Calculated properties

HSE06 hybrid DFT predicts that RbKAuP (Ama2) has a computed maximum gap around the Fermi energy of 1.549 eV and a computed energy gap between occupied and unoccupied states of 1.549 eV. HSE06 hybrid DFT gives scheelite-type BaWO4 a computed maximum gap around the Fermi energy of 6.275 eV and a computed energy gap between occupied and unoccupied states of 6.275 eV. In experiments on undoped ZrSiO4 (body-centred tetragonal, I41/amd), the band gap is 6.5 eV (approximate experimental value). M05-2X predicts that Rh substituting for Si in ZrSiO4 (I41/amd) (12.5% Rh) has a computed maximum gap around the Fermi energy of 6.046 eV, a computed energy gap between occupied and unoccupied states of 6.046 eV, a total magnetic moment per cell of 1 μ_B and a highest spin moment of any atom of 0.623 μ_B. mTASK gives In4Ga2P3Sb3 (C2) a computed maximum gap around the Fermi energy of 0.976 eV and a computed energy gap between occupied and unoccupied states of 0.976 eV. PBEsol+SOC predicts that a Rh dopant on a Si site (RhSi) in pyrite-type SiN2 (1 out of 16) has a computed maximum gap around the Fermi energy of 3.521 eV and a computed energy gap between occupied and unoccupied states of 0.108 eV. PBEsol+D3(BJ) predicts that CaAl2O4 (P21/m) has a computed maximum gap around the Fermi energy of 5.087 eV and a computed energy gap between occupied and unoccupied states of 5.087 eV. Experiment gives undoped CuAlS2 (I-42d) a band gap of 3.58 eV (single crystal, A exciton series limit, low temperature, exciton reflectivity). DFT-LDA gives a Sb dopant on an Al site (SbAl) in chalcopyrite CuAlS2 (1 out of 8) a computed maximum gap around the Fermi energy of 1.246 eV and a computed energy gap between occupied and unoccupied states of 1.246 eV. r2SCAN0 gives YGa6AlN8 (P-42m) a computed maximum gap around the Fermi energy of 4.081 eV and a computed energy gap between occupied and unoccupied states of 4.081 eV.